{"compound": "GeHgSb2", "space_group": "I-42d, #122", "system": "(110) face, 4.5 Å film", "method": "HSE06 hybrid DFT", "calculated direct band gap [eV]": 0.866}
{"compound": "ordered HgSe0.5Te0.5", "space_group": "I-42d, #122", "system": "(110) face, 6.7 Å film", "method": "HSE06 hybrid DFT", "calculated direct band gap [eV]": 1.370}
{"compound": "SrAgBiSe3", "space_group": "P21/m", "system": "(010) surface, 6.3 Å film", "method": "r2SCAN meta-GGA", "calculated direct band gap [eV]": 1.204}
{"compound": "ordered CdS0.2Te0.8", "space_group": "R3m, #160", "system": "(11-20) face, 9.0 Å film", "method": "HSEsol", "calculated direct band gap [eV]": 2.105}